Calculated properties

Task: estimate the r2SCAN meta-GGA result for kagome FeSn (P6/mmm).
Answer: volume-normalized absorption cross section of a small nanosphere in water (400–700 nm) 21 μm²/μm³ and volume-normalized absorption cross section of a small nanosphere in water (700–1350 nm) 5.7 μm²/μm³

Q: What does r2SCAN meta-GGA give for tetragonal Zn4Pd15Sb (P4/mmm, No. 123)?
A: The volume-normalized absorption cross section of a small nanosphere in water (400–700 nm) is 16 μm²/μm³ and the volume-normalized absorption cross section of a small nanosphere in water (700–1350 nm) is 4.7 μm²/μm³.

Task: estimate the r2SCAN meta-GGA result for tetragonal ordered Mg1.5Zn0.5In (P4/mmm, No. 123).
Answer: volume-normalized absorption cross section of a small nanosphere in water (400–700 nm) 6.0 μm²/μm³ and volume-normalized absorption cross section of a small nanosphere in water (700–1350 nm) 2.4 μm²/μm³

Task: estimate the r2SCAN meta-GGA result for tetragonal GaNi3La2Si4 (P-4m2, No. 115).
Answer: volume-normalized absorption cross section of a small nanosphere in water (400–700 nm) 15 μm²/μm³ and volume-normalized absorption cross section of a small nanosphere in water (700–1350 nm) 6.8 μm²/μm³

Q: What does r2SCAN meta-GGA give for tetragonal Al3AuFe2 (P4/mmm, No. 123)?
A: The volume-normalized absorption cross section of a small nanosphere in water (400–700 nm) is 17 μm²/μm³ and the volume-normalized absorption cross section of a small nanosphere in water (700–1350 nm) is 4.8 μm²/μm³.

Task: estimate the r2SCAN meta-GGA result for V3Al2 (C2/c).
Answer: volume-normalized absorption cross section of a small nanosphere in water (400–700 nm) 12 μm²/μm³ and volume-normalized absorption cross section of a small nanosphere in water (700–1350 nm) 3.9 μm²/μm³

Q: What does r2SCAN meta-GGA give for tetragonal BiInCa4 (P4/mmm, No. 123)?
A: The volume-normalized absorption cross section of a small nanosphere in water (400–700 nm) is 15 μm²/μm³ and the volume-normalized absorption cross section of a small nanosphere in water (700–1350 nm) is 4.3 μm²/μm³.

Task: estimate the r2SCAN meta-GGA result for rhombohedral Sn2AuP (R-3m, No. 166).
Answer: volume-normalized absorption cross section of a small nanosphere in water (400–700 nm) 9.2 μm²/μm³ and volume-normalized absorption cross section of a small nanosphere in water (700–1350 nm) 2.2 μm²/μm³

Task: estimate the r2SCAN meta-GGA result for hexagonal Mg6ScCa (P-6m2, No. 187).
Answer: volume-normalized absorption cross section of a small nanosphere in water (400–700 nm) 20 μm²/μm³ and volume-normalized absorption cross section of a small nanosphere in water (700–1350 nm) 4.3 μm²/μm³

Q: What does r2SCAN meta-GGA give for trigonal Pa2ThO6 (P-3m1, No. 164)?
A: The volume-normalized absorption cross section of a small nanosphere in water (400–700 nm) is 6.0 μm²/μm³ and the volume-normalized absorption cross section of a small nanosphere in water (700–1350 nm) is 19 μm²/μm³.

Task: estimate the r2SCAN meta-GGA result for orthorhombic AgBaO2 (Cmcm, No. 63).
Answer: volume-normalized absorption cross section of a small nanosphere in water (400–700 nm) 23 μm²/μm³ and volume-normalized absorption cross section of a small nanosphere in water (700–1350 nm) 1.9 μm²/μm³

Task: estimate the r2SCAN+rVV10 result for hexagonal La5Sb3Br (P63/mcm, No. 193).
Answer: volume-normalized absorption cross section of a small nanosphere in water (400–700 nm) 13 μm²/μm³ and volume-normalized absorption cross section of a small nanosphere in water (700–1350 nm) 12 μm²/μm³